DFT (PBE) gives ordered Ga0.5Al0.5As0.5Sb0.5 (space group Pmm2) (-1% [100] uniaxial strain) a strain energy per atom of 0.813 meV per atom and a σ_uniaxial (tensile > 0) of -0.923 GPa.
DFT (PBEsol) gives SnSi5Ge6 (space group P3m1) (+3% biaxial strain in (0001), no Poisson relaxation) a strain energy per atom of 21.53 meV per atom and an average in-plane stress (σxx + σyy)/2 (tensile > 0) of 4.857 GPa.
PET-OMat-S (machine-learned potential) gives WTaN2 (space group Pmm2) (+3% biaxial strain in (100), no Poisson relaxation) a strain energy per atom of 46.77 meV per atom and an average in-plane stress (σxx + σyy)/2 (tensile > 0) of 21.86 GPa.
PET-OMat-S (machine-learned potential) gives Cd3SSeTe (space group P3m1) (biaxially strained by +1.5% in the (0001) plane) a strain energy per atom of 3.174 meV per atom and an average in-plane stress (σxx + σyy)/2 (tensile > 0) of 1.088 GPa.
PET-OMAD-S (machine-learned potential) predicts that Ga2Zr3 (space group P4/mbm) (+1.5% biaxial strain in (001), no Poisson relaxation) has a strain energy per atom of 6.606 meV per atom and an average in-plane stress (σxx + σyy)/2 (tensile > 0) of 3.536 GPa.
PET-OMat-S (machine-learned potential) predicts that GeSiO4 (space group Cmmm) (+3% uniaxial strain along [010], other dimensions held) has a strain energy per atom of 10.43 meV per atom and a σ_uniaxial (tensile > 0) of 12.00 GPa.
CHGNet 0.3.0 (machine-learned potential) gives CdAl13Co2 (space group Amm2) (+1% biaxial strain in (001), no Poisson relaxation) (remark: doubtful: it relaxed to a cell whose proportions differ from the given one's by over 8%) a strain energy per atom of 1.641 meV per atom and an average in-plane stress (σxx + σyy)/2 (tensile > 0) of 1.466 GPa.
EAM (force field) gives NiAg3 (space group P4/mmm) (-1.5% uniaxial strain along [110], other dimensions held) a strain energy per atom of 1.629 meV per atom and a σ_uniaxial (tensile > 0) of -2.216 GPa.
DFT (PBE) gives a 2D slab of Al2NCl (+0.75% equibiaxial in-plane strain) a strain energy per atom of 0.571 meV per atom and an average in-plane stress σ2D (+ tensile, − compressive) of 0.417 N/m.
PET-OMat-S (machine-learned potential) gives AlGa6Sb7 (space group R3m) (+2.4% [0001] uniaxial strain) a strain energy per atom of 4.481 meV per atom and a σ_uniaxial (tensile > 0) of 1.955 GPa.
non-SCC DFTB (tight binding) predicts that orthorhombic tridymite (silicon(IV) oxide) (space group C222_1) (biaxially strained by +1% in the (001) plane) has a strain energy per atom of 0.649 meV per atom and an average in-plane stress (σxx + σyy)/2 (tensile > 0) of 0.749 GPa.
PET-OMAD-S (machine-learned potential) predicts that AlTaO4 (space group Cmmm) (+1.8% shear strain between [100] and [001]) has a strain energy per atom of 1.215 meV per atom and a shearing stress (τ) of 2.072 GPa.